Simulation summary

Calculations on pyrite-type RhSe2 [Pa-3] (r2SCAN structure) with r2SCAN + spin-orbit coupling + Boltzmann transport with a constant relaxation time (remark: the same calculation in r2SCAN missed its lab check on Hall coefficients for a constant mean free path) yield an ordinary Hall coefficient R$_{0}$ in the weak-field limit at 295 K (negative for electron-like carriers) of -2.33 ×10⁻¹⁰ m³/C.
Calculations on the gas-phase reaction TaCl(NMe2)4 → Ta(NMe2)4 + Cl with PBE0-D3(BJ) yield a reactant Ta-Cl distance to the leaving group of 2.459 Å, a total Wiberg-Mayer bond order to the leaving ligand of 0.61, a relaxed force constant of the cleaved bond, before cleavage of 131 N/m, a q$_{Bader}$(leaving ligand) in the reactant of -0.72 e and a vertical bond dissociation energy, electronic energy only of 544 kJ/mol.
With binary-encounter-Bethe (BEB) theory on Hartree-Fock orbitals with an ωB97M-V threshold, we obtain for gaseous HONO (name: nitrous acid) (remark: not checked against measurements) a total ionisation cross section σ$_{ion}$ for 100 eV electrons of 4.38 Å², a total ionisation cross section σ$_{ion}$ for 200 eV electrons of 3.90 Å², a total ionisation cross section σ$_{ion}$ for 500 eV electrons of 2.50 Å² and a total ionisation cross section σ$_{ion}$ for 1000 eV electrons of 1.57 Å².
Calculations on HfO$_{2}$:(La,Nb) in the polar Pca2₁ phase, on 3.12% and 3.12% of cation sites respectively (stress-free, one SQS (Hf$_{30}$LaNbO$_{64}$), homogeneous switching, polar layers become spacers and spacers become polar) with r2SCAN+rVV10 (remark: not checked against measurements; another path to the same state is lower) yield a ferroelectric switching barrier of 79.6 meV per formula unit.
Calculations on an O atom (bonded to 2 Ga and 1 Zn; 3.72 Å from the defect) at an O vacancy (charge +2; the missing O was bonded to 1 In, 1 Ga and 1 Zn; nearest metals Ga at 2.0 Å, Zn at 2.1 Å, In at 2.3 Å, Ga at 2.6 Å and Ga at 3.3 Å) in amorphous InGaZnO4 of low density (5.53 g/cm³) with LAK on r2SCAN geometries (remark: such values missed their lab check; a learned potential made the glass; includes a lasting rearrangement of the glass) yield a ¹⁷O C_Q of 4.83 MHz.
With r2SCAN+rVV10, we obtain for the reaction RuCp2 → C10H9Ru* + H* (by C-H scission, with further changes of bonds; RuCp2 = bis(cyclopentadienyl)ruthenium) on clean C54-TiSi$_{2}$(001) (1.57 nm² surface unit cell) (remark: this method missed its lab check on barriers; a higher saddle may lie on the way; other bonds change too; the slab has a lower form) a TS energy relative to separated reactants of -1.92 eV.
With TASK on r2SCAN geometries, we obtain for antimony-doped SiGe (F-43m) with a dopant concentration of 7.3×10²⁰ atoms/cm³ (3.12% of the silicon replaced) (atomically ordered alloy, neutral dopants on a regular lattice, r2SCAN cell of the dopant-free crystal, SOC off) (remark: the same calculation in HSE06 missed its lab check) a calculated bandgap shift of the undoped host with the same number of added electrons and a uniform compensating background of -0.025 eV, a Drude effective mass of the pure host with as many conduction electrons on a homogeneous positive background of 0.352 m_0 and an unscreened Drude plasma energy with the dopants replaced by jellium at the same free-electron density of 1.69 eV.
With HSE06-D3(BJ)//r2SCAN+rVV10 with a CCSD(T) cluster correction, we obtain for the reaction O-SiH2I* + H → O-SiHI* + H2 (hydrogen abstraction by a radical; following O-H* + SiH2I2 → O-SiH2I* + HI; the grafted Si is bonded to one O of the surface) on α-cristobalite SiO$_{2}$(101) surface with 4.9 single silanol groups/nm² (1.63 nm² surface cell) (remark: not checked against measurements; no saddle was found) an overall barrier for reaction and desorption, taken as the largest uphill energy difference from any earlier to any later state of 0.10 eV.
With transition-state theory on r2SCAN+rVV10, we obtain for MoO2Cl2 adsorbed on a full inhibitor layer of trimethoxy(propyl)silane (bound by Si(nPr)(OMe)3 + H* → SiC5H13O2* + CH4O; 2.0 per nm²), less one molecule per cell, on OH-terminated amorphous TiO$_{2}$ (4.1 OH nm⁻²) (1.46 nm² surface unit cell) (remark: not checked against measurements; one patch of a glass that a learned potential made; with estimated vibrations) an Arrhenius activation energy of molecular desorption at 400 °C of 1.23 eV, a log10 of the pre-exponential for desorption of the adsorbed molecule without reaction, in s⁻¹, at 400 °C of 17.5, a log10 of the molecular desorption rate constant in s⁻¹ at 250 °C of 5.6, a log10 of the molecular desorption rate constant in s⁻¹ at 400 °C of 8.3 and a log10 of the molecular desorption rate constant in s⁻¹ at 550 °C of 9.9.
Calculations on an isolated pair of neutral Li and Ba atoms (lowest electronic state found, spin-unrestricted) with scalar-relativistic r2SCAN yield a ⟨S²⟩ at 0.8 Å of 3.76, a ⟨S²⟩ at 0.9 Å of 3.76, a ⟨S²⟩ at 1 Å of 3.76, a ⟨S²⟩ at 1.1 Å of 3.76, a ⟨S²⟩ at 1.2 Å of 3.76 and a ⟨S²⟩ at 1.3 Å of 3.76.
Calculations on an O atom (bonded to 3 Al at 1.74 to 1.85 Å; 3.5 Å into the amorphous Al2O3 from the electrode's outer plane) in a stack of Al$_{2}$O$_{3}$ (amorphous) between the (0001) faces of two ruthenium electrodes with DFT (r2SCAN) (remark: one small model of the interface; the stack has a lower, rebuilt form) yield a topological (Bader) charge of O in the ground state of -1.74 e and an electron gain on the core-hole atom in bands within about 1 eV of the Fermi level of -0.01.
Calculations on an O atom (bonded to 3 In; 3.48 Å from the defect) at an O vacancy holding one H (charge +1; as H on metal; the missing O was bonded to 3 In; nearest metals In at 2.1 Å, In at 2.3 Å, In at 3.1 Å, In at 3.7 Å and In at 3.9 Å) in non-crystalline In$_{2}$O$_{3}$ with DFT (r2SCAN) (remark: not checked against measurements; a learned potential made the glass; includes a lasting rearrangement of the glass; without the cell's charged background, about 0.2 eV higher per unit of positive charge; with the core hole its sign may differ) yield an O 1s XPS binding energy shift (initial-state approximation) referenced to the mean of all O sites in the defect-free film of 0.66 eV and an O 1s binding energy shift in the initial-state approximation, relative to the same atom without the defect of -0.11 eV.
With DFT (r2SCAN), we obtain for Cu at the Hf position in HfZrO$_{4}$ [#7] (net magnetization 1 μB (q = -2), 0 μB (q = -3)) (remark: this method missed its lab check) a (2-/3-) defect level above the top of the valence band of 3.08 eV and a (2-/3-) defect level below the bottom of the conduction band of 1.38 eV.
Calculations on an inhibitor layer of (diethylamino)trimethylsilane (bound by SiMe3(NEt2) → SiC7H18N* + ½ H2) on bare TiN(100) (1.78 nm² cell, 0.6 molecules per nm²) with r2SCAN+rVV10 (remark: this layer may not form) yield a work function (WF) of 2.76 eV.
Calculations on the Σ19 (331)[1-10] symmetric tilt grain boundary in rock-salt MgO with DFT (r2SCAN) (remark: not checked against measurements) yield a work of separation, W$_{sep}$ of 2.28 J m-2.
Calculations on vacancy-compensated Sc-doped Hf$_{0.5}$Zr$_{0.5}$O$_{2}$ in the antipolar Pbca structure, 6.25% Sc on cation sites, 1.56% V_O on O sites (polar-phase (001) in-plane lattice, ε$_{∥}$ = -2%, this phase in its lowest-energy epitaxial orientation, single quasirandom Hf$_{15}$Zr$_{15}$Sc$_{2}$O$_{63}$ supercell) with HSE06 on r2SCAN+rVV10 geometries (remark: not checked against measurements) yield an energy relative to the polar orthorhombic Pca2_1 film of -42.7 meV per formula unit.